Calculated properties

With rev-vdW-DF2, we obtain for the elementary step RuCl2(CO)2* → RuCl2(CO)* + CO* on Ru(0001) at an I precoverage of 4.9 nm⁻² (slab cell with a surface area of 1.02 nm²) (remark: the barrier may be too low, as DFT didn't follow the whole path) a Ru-C bond length in the transition state (breaking bond) of 2.91 Å, a magnitude of the TS imaginary frequency with the slab atoms held fixed of 156 cm⁻¹, a transition-state net Bader charge of the adsorbate of -0.97 e and a ZPE correction to the forward barrier of -0.05 eV.